Computed values

The reaction [C6H5S]* + Mo(CO)6 → [C6H5S]Mo(CO)5* + CO at a full inhibitor layer of benzenethiol (bound by PhSH + OH* → C6H5S* + H2O; 2.7 per nm²) on amorphous Al2O3 with 7.2 OH per nm² (1.11 nm² cell) was studied in ωB97M-V//r²SCAN+rVV10 (remark: not checked against measurements; one patch of a glass that a learned potential made; the slab has a lower form), where its reaction energy (from the separated reactants to the adsorbed products) equals -0.41 eV and its reaction energy (from the separated reactants to the separated products) equals -0.15 eV. the gas-phase ion-pair formation e⁻ + SiMe2(OMe) → SiMe(OMe)⁺ + CH3⁻ + e⁻ was studied in CCSD(T)//ωB97X-D3(BJ) (remark: not checked against measurements), where its thermochemical threshold energy at 0 K equals 10.08 eV. The ligand transfer F* + CCl4 → Cl* + CFCl3, which hands Cl to a top Ga atom (originally bonded to 3 F and 2 O) on fluorinated β-Ga<sub>2</sub>O<sub>3</sub>(010) with 11.6×10¹⁴ F/cm² (1.37 nm² surface cell) was studied in HSE06-D3(BJ)//r²SCAN+rVV10 (remark: not checked against measurements; the ligand ends on another atom; the surface is metastable, as it has a lower form), where its reaction energy (from the separated reactants to the separated products) equals -0.63 eV. Within ωB97M-V//ωB97X-D3(BJ), the gas-phase dissociation AlMe3(NHMe2) → AlMe3 + HNMe2 (remark: not checked against measurements) is found to have a bond dissociation energy at 0 K of 1.17 eV. B on Si's site next to a vacancy of Si in 4H-SiC [P63mc] (on the hexagonal site of Si and the hexagonal site of Si, net spin 3 μB at charge -2 and 2 μB at charge -3, in a metastable form at charge -3) was studied in DD-r²SCAN (remark: the spin is unsure; the pair isn't bound at some charges; from an extrapolated curve; such barriers missed their lab check, and real ones can be far lower), where its classical capture barrier from the configuration-coordinate curves (electron capture at charge -2) equals 0.04 eV. the gas-phase dissociative ionization e⁻ + SiMe3(NMe2) → SiMe2(NMe2)⁺ + CH3 + 2 e⁻ was studied in r²SCAN-D4//ωB97X-D3(BJ) (remark: not checked against measurements), where its thermochemical threshold energy at 0 K equals 9.04 eV. Within CCSD(T)//ωB97X-D3(BJ), the gas-phase electron-impact dissociative ionization e + WOBr2 → WBr2⁺ + O + 2e (remark: not checked against measurements; some of this molecule's thresholds have a large triples correction; a ground state's spin is unsure) is found to have a thermochemical threshold energy at 0 K of 15.55 eV. Within transition-state theory on r²SCAN+rVV10, HfCl4 adsorbed on a full inhibitor layer of aniline (bound by aniline + OH* → C6H6N* + H2O; 3.6 per nm²) on wurtzite CoO(0001) with 5.7 bridging OH per nm² (a model of cobalt's native oxide) (1.40 nm² cell) (remark: not checked against measurements; with estimated vibrations) is found to have a Arrhenius activation energy of molecular desorption (250 °C) of 2.42 eV, a log10 of the prefactor of molecular desorption in s⁻¹ (250 °C) of 17.9, a log10 of the rate constant of molecular desorption in s⁻¹ (150 °C) of -10.9, a log10 of the rate constant of molecular desorption in s⁻¹ (250 °C) of -5.4 and a log10 of the rate constant of molecular desorption in s⁻¹ (350 °C) of -1.7. An O atom (bonded to 1 In, 1 Ga and 1 Zn; 3.19 Å from the defect) at an O vacancy (charge 0; the missing O was bonded to 3 In and 1 Zn; nearest metals In at 1.9 Å, In at 2.2 Å, Zn at 2.3 Å, In at 2.3 Å and Zn at 3.2 Å) in amorphous phase of In-Ga-Zn-O with 4:2:3 cation stoichiometry was studied in DFT-r2SCAN (remark: such values missed their lab check; a learned potential made the glass; it may ionize in a larger cell), where its quadrupole coupling C_Q of ¹⁷O equals 5.18 MHz and its field-gradient asymmetry η equals 0.50. An O atom (bonded to 4 In at 2.14 to 2.34 Å) in amorphous phase of In-Ga-Zn-O with 4:1:1 cation stoichiometry (melt-quench model no. 4, without defects) was studied in HSE06 on r²SCAN geometries (remark: such values missed their lab check; a learned potential made the glass), where its quadrupole coupling C_Q of ¹⁷O equals -2.68 MHz. Within LAK on r²SCAN geometries, a Ga atom (neighbours O at 1.83, 1.83, 1.85 and 1.89 Å; nearest metal Ga at 2.87 Å; 2.71 Å from the defect) at interstitial H (charge 0; as H on metal; nearest metals Zn at 1.8 Å, Ga at 2.7 Å, Zn at 2.9 Å, In at 2.9 Å and In at 3.2 Å) in amorphous phase of In-Ga-Zn-O with 1:1:2 cation stoichiometry (remark: a learned potential made the glass; the structure isn't a minimum in HSE06; the isotropic part lacks core polarization; this form is never the stable one in HSE06) is found to have an isotropic ⁶⁹Ga hyperfine coupling of -26.7 MHz, a principal ⁶⁹Ga hyperfine value (smallest in size) of -25.9 MHz, a principal ⁶⁹Ga hyperfine value (middle in size) of -26.7 MHz and a principal ⁶⁹Ga hyperfine value (largest in size) of -27.4 MHz. the reaction CH3NH2* → CH3* + NH2* on Al/Rh-terminated RhAl(110) was studied in harmonic transition-state theory on rev-vdW-DF2 (remark: this method missed its lab check on barriers), where its log10 of the forward rate constant in s⁻¹ (200 °C) equals -6.4, its log10 of the forward rate constant in s⁻¹ (300 °C) equals -3.1, its log10 of the forward rate constant in s⁻¹ (400 °C) equals -0.7, its log10 of the backward rate constant in s⁻¹ (300 °C, per site at unit coverages) equals -3.3 and its log10 of the reaction probability per collision from the gas (300 °C) equals -10.9.